We ran r²SCAN on an In atom (bonded to 5 O at 2.08 to 2.26 Å) in a-In-Zn-O (cation ratio In:Zn = 5:1) (defect-free, melt-quenched sample 1) (remark: such values missed their lab check, which had only other elements; a learned potential made the glass) and found that its indium-115 quadrupolar coupling C_Q is 297 MHz and its ηQ is 0.72.
We ran r²SCAN on an In atom (bonded to 6 O; 2.71 Å from the defect) at interstitial H (charge -1; as a hydroxyl; nearest metals Ga at 2.2 Å, Zn at 2.4 Å, In at 2.7 Å, Ga at 2.8 Å and Zn at 2.9 Å) in amorphous InGaZnO4 with a low mass density of 5.53 g cm⁻³ (remark: such values missed their lab check, which had only other elements; a learned potential made the glass; metals trap two of the electrons, and in HSE06 such forms are almost never as stable as charge +1; includes a lasting rearrangement of the glass) and found that its indium-115 quadrupolar coupling C_Q is -203 MHz and its ηQ is 0.67.
When an In atom (bonded to 5 O; to 6 O without the defect; 2.98 Å from the defect) at interstitial H (charge -1; as a hydroxyl; nearest metals Zn at 2.3 Å, Zn at 2.5 Å, Zn at 2.7 Å, In at 2.7 Å and In at 2.8 Å) in amorphous 4:2:3 indium-gallium-zinc oxide is calculated with r²SCAN (remark: such values missed their lab check, which had only other elements; a learned potential made the glass; it may ionize in a larger cell; metals trap two of the electrons, and in HSE06 such forms are almost never as stable as charge +1), the indium-115 quadrupolar coupling C_Q is 274 MHz and the ηQ is 0.63.
When an In atom (bonded to 6 O; 3.52 Å from the defect) at an O vacancy holding two H (charge 0; as two H on metals; the missing O was bonded to 4 In; nearest metals In at 2.1 Å, In at 2.2 Å, In at 2.7 Å, In at 3.0 Å and In at 3.5 Å) in a-In-Zn-O (cation ratio In:Zn = 2:1) is calculated with r²SCAN (remark: such values missed their lab check, which had only other elements; a learned potential made the glass; the structure isn't a minimum in HSE06), the indium-115 quadrupolar coupling C_Q is -230 MHz and the ηQ is 0.88.
When an In atom (bonded to 5 O at 2.07 to 2.32 Å) (the lower in coupling of 2 such) in a-In2O3 (defect-free, melt-quenched sample 2) is calculated with HSE06 on r2SCAN geometries (remark: such values missed their lab check, which had only other elements; a learned potential made the glass), the indium-115 quadrupolar coupling C_Q is -234 MHz.
When an In atom (with a share of the trapped electrons; neighbours O at 2.12, 2.16, 2.16 and 2.16 Å; nearest metal Ga at 2.81 Å; 5.45 Å from the defect) at interstitial H (charge -1; as a hydroxyl; nearest metals In at 2.6 Å, Ga at 2.7 Å, In at 2.7 Å, In at 2.7 Å and In at 2.8 Å) in amorphous 10:1:1 indium-gallium-zinc oxide is calculated with HSE06 on r2SCAN geometries (remark: such values missed their lab check, which had only other elements; a learned potential made the glass; it may ionize in a larger cell; metals trap two of the electrons, and in HSE06 such forms are almost never as stable as charge +1), the indium-115 quadrupolar coupling C_Q is -149 MHz and the ηQ is 0.51.
When an In atom (bonded to 5 O; to 6 O without the defect; 2.42 Å from the defect) at an O vacancy (charge +2; the missing O was bonded to 2 In and 2 Zn; nearest metals Zn at 2.2 Å, In at 2.4 Å, In at 2.5 Å, Zn at 2.7 Å and Ga at 3.4 Å) in amorphous 3:1:1 indium-gallium-zinc oxide is calculated with r²SCAN (remark: such values missed their lab check, which had only other elements; a learned potential made the glass), the indium-115 quadrupolar coupling C_Q is 160 MHz and the ηQ is 0.79.
We ran LAK on r2SCAN geometries on an In atom (bonded to 6 O; to 5 O without the defect; 3.44 Å from the defect) at interstitial H (charge -1; as a hydroxyl; nearest metals Zn at 2.3 Å, Zn at 2.3 Å, Zn at 2.5 Å, In at 2.6 Å and Ga at 2.7 Å) in amorphous 5:1:6 indium-gallium-zinc oxide (remark: such values missed their lab check, which had only other elements; a learned potential made the glass; it may ionize in a larger cell; metals trap two of the electrons, and in HSE06 such forms are almost never as stable as charge +1; includes a lasting rearrangement of the glass) and found that its indium-115 quadrupolar coupling C_Q is -302 MHz.